Simulation summary

r²SCAN+rVV10 gives a (110) slab of antifluorite PRh2 a work function Φ of 4.87 eV.
r²SCAN+rVV10 predicts that SrCrO4 (I41/a) has a ΔEf of -2.58 eV per atom. When SrCrO4 (monoclinic, P21/c) is measured, the formation enthalpy is -1435 kJ/mol.
r2SCAN predicts that a (120) slab of AuLa3Mg3Ni2 (Pnma, No. 62) (spin-unpolarized) has a γ_surf of 0.93 J m⁻².
PET-OMat, on slabs that it relaxed and DFT didn't gives NaCl-type SSc a mean surface energy γ of the equilibrium morphology, with slab geometries optimised by an ML potential alone of 0.38 J m⁻², a Wulff area fraction of the predominant crystal form, from slabs optimized solely with a machine-learned interatomic potential of 100 %, a flatness of the Wulff construction from ML-relaxed slabs without DFT relaxation of 1, an elongation ratio of the Wulff construction (ML-potential-relaxed slabs, no DFT relaxation) of 1 and a sphericity Ψ of the Wulff construction from MLIP-relaxed slabs without DFT relaxation of 0.81.
PBE predicts that a (111) slab of L10 HgPt has a γ_surf of 0.69 J m⁻².
HSE06 predicts that Au3Mg2O6Pa (P6322, No. 182) has a calculated energy band gap of 3.10 eV.
r²SCAN+rVV10 gives CsPdSb (P4/nmm) an atomic volume of 31.9 Å³/atom.
PBE0 predicts that B2CdO4 (P63, No. 173) has an electronic band gap at the PBE0 level of 6.10 eV.
PBE barriers and bonds in kinetic Monte Carlo gives Pd/Pd(100) at 600 K and 50 ML/s a log₁₀ of the island density N in cm⁻² of 12.57 and a seed-layer fraction not covered at 1 monolayers of 7.15 %.
r2SCAN predicts that orthorhombic Ag2O4S (Fddd, No. 70) has a magnetic moment per atom of 0.00 μB per atom.
PBEsol predicts that TiN: the TiN(001) surface with 2 Al added and 1 N removed, structure d8bbed has an energy relative to the starting structure of 0.43 eV.
r2SCAN gives FHSr (P42/mmc, No. 131) a clamped-ion permittivity ε∞ computed with the r2SCAN functional of 2.65.